Calculated properties

Formula; System; Theory; Remark; EB, positive when bound, relative to interstitial H 5.8 Å deep in amorphous InGaZn4O7, EF at the centre of the amorphous InGaZn4O7 gap [eV]
defect complex of an oxygen vacancy and an added hydrogen atom near the a-HfO2/a-InGaZn4O7 heterointerface; 2.7 angstroms inside the InGaZn4O7 (amorphous) from interface 1; DFT (r2SCAN); "one site in one model; includes a wider rearrangement of the stack; a lower structure may be missing; the passivant doesn't stay bonded at the defect; binding against interstitial H probably comes from the glass's unlike sites, not an attraction; not checked against measurements"; 0.33